Computed values

According to r2SCAN + Boltzmann transport, Ni3Sb [Pmmn] (with the a axis shorter than b) (remark: this method missed its lab check) has a ρ$_{ph}$ along the a axis at 673 K of 21.0 μΩ cm, an electron-phonon resistivity at 673 K along [010] of 35.0 μΩ cm, an electron-phonon resistivity at 673 K along [001] of 27.4 μΩ cm and a directionally averaged electron-phonon resistivity at 673 K of 26.6 μΩ cm.
According to ωB97M-V//ωB97X-D3(BJ), gas-phase NH$_2$ elimination from WCl$_4$(NH$_2$)⁻ yielding WCl$_4$⁻ (remark: not checked against measurements) has a ΔE$_{diss}$(0 K) of 3.87 eV.
According to PBE0-D3(BJ) on r2SCAN+rVV10 geometries, one Ar atom in glassy Si$_2$N$_2$O (most favorable site in one cell, center to nearest glass atom 2.67 Å before insertion, shortest contact after insertion 2.79 Å for Ar–O) (remark: not checked against measurements; a learned potential made the glass) has a ΔE$_{sol}$ (free gas → dissolved state, negative if exothermic) of 0.16 eV.
At the r2SCAN-D4//ωB97X-D3(BJ) level, gaseous NCl2Br (name: bromodichloroamine) (remark: this method's mean absolute error is over its lab check's limit) shows a first vertical ionization energy of 9.87 eV.
According to hybrid DFT (HSE06), a pair made of B substituting for Si and a C-site vacancy in 4H-SiC (4H polytype, charge 0, spin 1/2, on the hexagonal site of C and the quasi-cubic site of Si, about Cs symmetry, nucleus: Si with 3 C at 1.88 Å, with the most spin) (remark: the isotropic part lacks core polarization) has an A$_{iso}$(²⁹Si) of -398 MHz and an anisotropic ²⁹Si hyperfine constant b (A∥ = a + 2b) of -51.3 MHz.
At the r2SCAN on r2SCAN+rVV10 geometries level, a C atom (in C6H6N; bonded to N and 2 C, and to Co of the surface) of the adsorbed product of the step aniline → NHPh* + H* (aniline dissociates at a bond to H) on clean Co(0001) (surface coverage 1.19 nm⁻²) (remark: the product may have lower forms) shows a C Bader charge (ground state) of 0.35 e, a Bader charge of C with the core hole (hole charge included) of -0.85 e and an adsorbate's uptake of Bader electrons in response to core ionisation (overstates the charge transfer) of 0.89.
At the RPBE level, a 2-atom W cluster on W(110), with half a layer of O in threefold hollows (2×1) (putative ground state, reactive adsorption included) (remark: the same calculation in r2SCAN+rVV10 missed its lab check; it reacts with the surface, and a lower structure may well be missing) shows an energy gain per atom on clustering of isolated adatoms (positive if clustering is favourable) of 0.96 eV, a formation energy per atom relative to the bulk metal of 1.24 eV and a binding energy per atom relative to free atoms (positive = bound) of 6.41 eV.
According to r2SCAN+rVV10, the band of the bend of OH bonded to two Al (the higher in wavenumber of 2 such; 21 modes per cell) on hydroxylated α-Al2O3(0001), with 15.3 bridging OH per nm² (1.4 nm² cell) (remark: such values missed their lab check in r2SCAN+rVV10) has an intensity-weighted mean harmonic frequency of 928 cm⁻¹ and a harmonic vibrational frequency upon H-to-D isotopic substitution of 705 cm⁻¹.